First-principles data

YLaO3 in P21/m was studied in r2SCAN, where its highest phonon frequency ω_max equals 614 1/cm, its highest zone-centre LO frequency equals 610 1/cm, its mean vibrational frequency equals 292 1/cm, its Debye temperature from the mean phonon frequency equals 561 K, its largest frequency gap in the phonon band structure equals 16 1/cm and its vibrational energy at 0 K equals 54.4 meV/atom.